First-principles data

With PBEsol, we obtain for a (110) superlattice of rutile TiO2 and GeO2 (2 and 1 cation planes in turn, stress-free, space group Cmmm, the ideal rutile cell's axes a ≤ b, single domain at 0 K and fixed strain) (remark: the same calculation in r2SCAN+rVV10 missed its lab check; undoped rutile TiO2 comes out much too soft) a lowest principal static permittivity of 43.0, a middle principal static permittivity of 91.7 and a highest principal static permittivity of 499.
With ωB97M-V/SMD//B3LYP-D4, we obtain for water-induced Si–O bond scission in aqueous Si(OSiH3)2Cl-OSiH3 (a molecular model of SiO2) (3 further explicit waters, in pure water, associative path) (remark: this method missed its lab check; in ωB97M-V/SMD it lies below a neighboring minimum, so is no barrier from that side) a Gibbs energy of the third transition state relative to the separated reactants (H transfer, 25 °C) of 57.5 kJ/mol.
Calculations on Co_6 supported on α-cristobalite SiO2(101) with Si-CH3 groups at a coverage of 4.9 nm⁻² (lowest form found, unreacted with the surface) with HSE06+D3(BJ)//r²SCAN+rVV10 (remark: the same calculation in r2SCAN+rVV10 missed its lab check; rests on an intact structure that is metastable against reacting with the surface; the program warned about an electronic state) yield a binding energy per atom against isolated adatoms (positive if bound) of 1.40 eV.
With rev-vdW-DF2, we obtain for bond scission in MoO(NH3)* to give MoO* and NH3* on a β-Mo2N(001) slab terminated by Mo and N atoms a Mo-N distance in the transition state (breaking bond) of 3.68 Å, a magnitude of the transition state's imaginary frequency (rigid slab) of 255 cm-1, a net Bader charge on the adsorbate in the transition state of -0.49 e and a zero-point correction to the forward barrier of -0.06 eV.
With DD-RSH-CAM, we obtain for a C substitutional on N in ordered In0.125Al0.875N [Cm, #8] (an ordered alloy, on the 2a site with 4 Al neighbours at a mean 1.92 Å) (remark: this method missed its lab check on levels) an emission width at 300 K (electron capture at charge 0) of 0.61 eV.
Calculations on WCl5 adspecies on the Si termination of tetragonal WSi2(112) with detailed balance with unit sticking on rev-vdW-DF2 (remark: this method missed its lab check on binding energies) yield a log10 of the desorption rate constant in s⁻¹ (200 °C) of -11.9, a log10 of the desorption rate constant in s⁻¹ (300 °C) of -6.7 and a log10 of the desorption rate constant in s⁻¹ (400 °C) of -3.0.
With r2SCAN, we obtain for S at the Σ3 (111)[1-10] symmetric tilt grain boundary in bcc Mo (interstitial, 1.45 solute atoms per nm²) a shortest S-Mo distance of 2.23 Å, a Bader charge of the S solute of -1.18 e and an expansion normal to the boundary, relative to the clean one of 0.19 Å.
Calculations on clean Si-Co-Si trilayer-terminated CoSi2(111) with adsorbed H2O2 (coverage 0.91 per nm², intact) with r²SCAN+rVV10 (remark: at best metastable, as a reacted form is lower in r2SCAN+rVV10) yield a shortest bond from adsorbate O to surface Co of 2.10 Å, a largest change in O-O bond length on adsorption of 0.026 Å and a largest change in O-H bond length on adsorption of 0.014 Å.
With RPBE ΔSCF on r²SCAN+rVV10 geometries, we obtain for a C atom (in C5H5; bonded to H and 2 C, and to Ir of the surface; C-C 1.43 to 1.49 Å, C-surface Ir 2.18 Å; one of 4 alike) of the adsorbed product of the step RuCp2 → Ru(C5H5)* + C5H5* on bare Ir(111) (coverage 0.98 per nm²) (remark: its lab check passed, but had no case like this; the product may have lower forms) a core-level C 1s binding energy (from the Fermi level, calibrated to one measured line) of 284.34 eV.
Calculations on a (110)-oriented SrTiO3/LaAlO3 perovskite superlattice (3 and 1 cation planes in turn, stress-free, space group Pmma) with r²SCAN+rVV10 (remark: not checked against measurements) yield a mean bond length of Al of 1.921 Å, a shortest bond of Al of 1.908 Å, an effective coordination number of Al of 6, a largest displacement of Al from its ideal site of 0.00 Å and a largest displacement of O from its ideal site of 0.21 Å.
With scalar-relativistic PBE0, we obtain for the Mg + Zr system (two neutral atoms in free space) (lowest electronic state found, spin-unrestricted) (remark: unlike r2SCAN's) a net number of unpaired spins (1.5 Å apart) of 0.00.
With r²SCAN+rVV10, we obtain for the reaction H2O(g) → OH* + H* (dissociative adsorption; OH goes to the Ga rest atom and H to the Ga adatom) at an adatom and the nearest rest atom (bare Ga and bare Ga) on clean (2×2)-reconstructed GaN(0001) with gallium adatoms (1.05 nm² cell) (remark: not checked against measurements) an adsorption energy before reaction (negative if bound) of -1.39 eV and a reaction energy (from the separated reactants to the product) of -1.75 eV.
With r²SCAN+rVV10, we obtain for an I atom (in H2ISi; bonded to Si, and to Si of the surface) of reacted SiH2I2 (split into H2ISi (on Si) and I (on Si)) on clean Si(100)-p(2×2) with buckled dimers (coverage 0.85 per nm²) (remark: other products may be lower) a bond length I-Si of 2.56 Å, a bond length I-Si (to the surface) of 2.78 Å and a height above the adsorbate-free surface's top heavy atom of 1.9 Å.
Calculations on NH3/RhSi(011) (MnP-type, Si-terminated, axes b < a < c) with RPBE//rev-vdW-DF2 (remark: the same calculation in rev-vdW-DF2 missed its lab check) yield an adsorption energy (negative if bound) of -0.73 eV.
With HISS, we obtain for interstitial H near the interface of amorphous ZrO2 on amorphous Al2O3 (0.6 Å into the amorphous Al2O3 from interface 1, bonded to 1 O at charge +1, bonded to 2 Zr at charge -1) (remark: one site in one model; a metastable level in HSE06; the same calculation in HSE06 missed its lab check) a transition level above valence band of amorphous ZrO2 (0/-1) of 2.65 eV.
With RPBE//rev-vdW-DF2, we obtain for Al(CH2CHCH2)(N(CH3)2)2* on Al/Ir-terminated IrAl(110) (remark: the same calculation in rev-vdW-DF2 missed its lab check on binding energies) a harmonic free energy of adsorption at 10 Pa (200 °C) of 0.32 eV, a harmonic free energy of adsorption at 10 Pa (300 °C) of 0.68 eV and a harmonic free energy of adsorption at 10 Pa (400 °C) of 1.04 eV.